DFT results

| crystal | symmetry | functional | interband part of Im ε(ω) at a photon energy of 0.5 eV | interband part of Im ε(ω) at a photon energy of 0.75 eV | interband part of Im ε(ω) at a photon energy of 1 eV | interband part of Im ε(ω) at a photon energy of 1.25 eV | interband part of Im ε(ω) at a photon energy of 1.5 eV | interband part of Im ε(ω) at a photon energy of 2 eV |
|---|---|---|---|---|---|---|---|---|
| Ir2 Ni1 Ta1 | P4/mmm | r²SCAN | 24 | 29 | 26 | 28 | 31 | 37 |